tetragonal Ta-V-Mo compound TaV4Mo5 (P4/mmm, #123), (101) facet, film thickness 9.0 Å
functional: HSE06
remark: doubtful: it includes the strain energy of another functional's geometry
γ_surf: 3.2 J/m^2

trigonal hafnium zirconium niobium nitride (Hf6ZrNbN8) (P3m1, #156)
functional: WC
remark: doubtful: it includes the strain energy of another functional's geometry
formation enthalpy: -1.8 eV/atom

Y5Ag2In (I4/mcm), Mg substituting for In, 1 in 4
functional: SOGGA
DOS near E_F (about ±0.4 eV): 1.276 states/eV per atom

Mn2Nb Laves phase, (10-10) facet, film thickness 4.1 Å
functional: SevenNet-l3i5 (machine-learned potential)
γ_surf: 2.5 J/m^2